[r2SCAN meta-GGA] orthorhombic Li5NI2 (Immm): bulk elastic modulus = 24 GPa
[r2SCAN meta-GGA] orthorhombic HfTa14Nb (Cmmm): electronic density of states at the Fermi level N(EF) = 1.30 per eV per atom